r2SCAN meta-GGA gives RbCuZnS2 (space group I-4m2) a mean atomic volume of 21.0 Å^3/atom.

r2SCAN meta-GGA predicts that Be2 Lu1 Ru3 (space group P6/mmm) has a ΔEf of -0.21 eV per atom.